DFT results

LaFeF₆ (#225) (+0.8% biaxial strain in the (110) plane) was studied in CAM-B3LYP (remark: without LO-TO splitting), where its top zone-centre optical mode equals 610 cm-1.